HISS gives N replacing O near the interface of an amorphous Al2O3 layer on amorphous InGaZnO4 (6.5 Å into the amorphous InGaZnO4 from interface 1) (remark: one site in one model; includes a wider rearrangement of the stack; a lower state of another sort isn't counted; an unsure charge correction; its depth differs with its charge; the same calculation in HSE06 missed its lab check) a (+7/+5) charge transition level above the a-InGaZnO4 VBM of 1.72 eV and a (+5/+3) charge transition level above the a-InGaZnO4 VBM of 2.29 eV.
r2SCAN gives a vacant Si site holding 3 added H near the interface between amorphous SiO2 and the amorphous InGaZnO4 beneath it (1.8 Å into the amorphous SiO2 from interface 1) (remark: one site in one model; a metastable level in HSE06; includes a wider rearrangement of the stack; the same calculation in HSE06 missed its lab check) a (+3/+2) charge transition level above the a-InGaZnO4 VBM of 0.26 eV and a (+1/0) charge transition level above the a-InGaZnO4 VBM of 0.31 eV.